* MnSeTe, freestanding sheet, two layers, parallel, Se over Se: r2SCAN+rVV10 (remark: doubtful) work function φ 4.82 eV
* Mn2SSe2, freestanding sheet, two layers, turned 180°, Se over Se: r2SCAN work function φ 5.64 eV
* CoSe, sheet: LDA work function φ 4.37 eV
* Co2AsTe2, sheet, two layers, turned 180°, Te over Te: rVV10 work function φ 4.75 eV
* In2O, freestanding sheet, two layers, turned 180°, In over a deeper In: r2SCAN+D3(BJ) work function φ 4.26 eV
* S2SnZn, freestanding sheet, two layers, parallel, S over a hollow: LDA (remark: doubtful) work function φ 3.65 eV
* InSb2Se, freestanding sheet: HSE06+D3(BJ) (remark: doubtful) work function φ 5.50 eV
* TaS2, sheet, two layers, turned 180°, S over S: rev-vdW-DF2 work function φ 6.15 eV
* Se2Ta, freestanding sheet, two layers, parallel, Se over a deeper Se: HSEsol work function φ 4.83 eV
* Ge2SeTe, sheet, two layers, turned 180°, Se over a deeper Ge: mTASK (remark: doubtful) work function φ 2.74 eV
* Ga2Mn2Se5, freestanding sheet: LDA (remark: not the ground state; doubtful) work function φ 4.36 eV
* Ni2SnTe2, sheet, two layers, turned 180°, Te over Ni: rev-vdW-DF2 work function φ 5.07 eV